Simulation summary

Au2CuSc3 [P4/mmm, No. 123] | BLYP (remark: doubtful: it includes the strain energy of another functional's geometry) | formation energy: -0.68 eV/atom
In3PAs2 [P-3m1], neutral P vacancy, 24-atom cell, from the pure elements | r2SCAN (remark: doubtful: it includes the strain energy of another functional's geometry) | formation energy: 0.43 eV
Sn3ZnZr5 [P63/mcm, No. 193], substitutional gallium on the tin site (Ga_Sn), 1 of 12 replaced | HSE06 | density of states within about 0.4 eV of the Fermi level: 0.596 states/eV per atom
Al2As6GaIn3 [Cm, No. 8], neutral gallium-on-aluminum antisite defect (Ga_Al) (site 1 of 2), pure-element reservoirs, 36-atom supercell | MACE-MPA-0 (machine-learned potential) | formation energy: 0.26 eV